Simulation summary

| Formula | Symmetry | System | Functional | Remark | Net spin moment of the cell [μB] | Largest spin moment on one atom [μB] |
|---|---|---|---|---|---|---|
| orthorhombic ordered Ge0.5Si0.5O2 | Pmmm | neutral germanium monovacancy (V_Ge) (site 1 of 2), 36-atom supercell | PBEsol | doubtful: the moment doesn't fit the electron count, so bands are partly filled on this k-mesh | 3.373 | 0.366 |
| trirutile Fe2TeO6 | - | neutral fluorine interstitial (F_i), 36-atom supercell | HSE06 | not the ground state | 33 | 4.089 |